Computed values

formula & symmetry & method & remark & Debye temperature from elastic wave velocities [K] \\
\hline
MgPb2SnTe2S2 & P2/m & PET-OMat-S (machine-learned potential) & - & 211.2 \\
In3As2Sb & Cmc21 & PET-OMAD-S (machine-learned potential) & - & 207.2 \\
monoclinic BaSeO$_{3}$ & P2$_{1}$/m & DFT-r2SCAN & - & 294.7 \\
monoclinic ZrRu$_{2}$TaN$_{4}$ & P2/m & DFT-PBEsol & - & 578.8 \\
triclinic Ni$_{3}$V$_{2}$O$_{8}$ & P-1 & DFT-PBEsol & - & 395.0 \\
orthorhombic PdSe$_{2}$F & C222$_{1}$ & DFT-PBEsol & - & 180.3 \\
Ru2CoAl3 & Cmmm & HISS & - & 620.1 \\
monoclinic ordered Cs$_{0.4}$Rb$_{0.6}$H & C2/m & DFT-PBEsol & - & 161.0 \\
monoclinic LuBiO$_{4}$ & P2/c & DFT-PBEsol & - & 242.8 \\
monoclinic ordered AlP$_{0.25}$As$_{0.75}$ & Pm & GFN1-xTB (tight binding) & - & 352.7 \\
orthorhombic MgAlAsO & Pca2$_{1}$ & MACE-MPA-0 (machine-learned potential) & - & 333.6 \\
rhombohedral Li$_{4}$CdN$_{2}$ & R-3m & DFT-PBEsol & - & 515.5 \\
tetragonal RbMg$_{4}$Bi$_{3}$ & P4/mmm & DFT-PBEsol & - & 148.2 \\
monoclinic Cu$_{2}$CaSnSe$_{3}$S & Cm & DFT-PBEsol & - & 168.0 \\
tetragonal ZrNbCO & P4/mmm & DFT-PBEsol & - & 622.8 \\
trigonal SrAl$_{2}$C$_{2}$ & P-3m1 & DFT (LDA) & - & 715.5 \\
monoclinic AgAl$_{2}$O$_{3}$Br & Cm & DFT-PBEsol & - & 304.6 \\
orthorhombic TiMo$_{5}$IrAg & Pmm2 & DFT-PBEsol & - & 362.0 \\
monoclinic Ag$_{2}$PtCuAl$_{2}$ & C2 & DFT-PBEsol & - & 280.1 \\
Ag3Au3O4 & R-3m & SevenNet-l3i5 (machine-learned potential) & - & 122.5 \\
monoclinic GaNbO$_{4}$ & C2/m & DFT-PBEsol & - & 511.4 \\
monoclinic K$_{4}$AuICl$_{2}$ & P2/m & MACE-MPA-0 (machine-learned potential) & - & 148.4 \\
CuSc2CrO6 & C2/m & PET-OMat-S (machine-learned potential) & doubtful: it relaxed to a cell whose proportions differ from the given one's by over 8% & 453.3 \\
AgGa & P-6m2 & DFT-PBEsol & - & 221.7 \\